r2SCAN+U predicts that the (001) face of cebaite-(Ce) (Ba3Ce2(CO3)5F2) (2 O termination above BaC, from the bulk band edges) has a conduction band minimum below the vacuum level of 1.6 eV.
r2SCAN+U predicts that the monoclinic NiAu2F8 (010) surface (space group P21/c) (F termination above AuF2 (out of AuF3), F (out of AuF3) and Ni, from the bulk band edges) has a conduction band minimum below the vacuum level of 6.9 eV.
r2SCAN+rVV10 gives the (110) surface of C8H10Cl2MnN4O2 (space group C2/c) (ending in Cl over half a plane of H and H, from the bulk band edges) a conduction band minimum below the vacuum level of 4.1 eV.
r²SCAN predicts that the orthorhombic Ca2PO3N (010) surface (space group Pnma) (O termination above Ca2PON, from the bulk band edges) has a conduction band minimum below the vacuum level of 0.8 eV.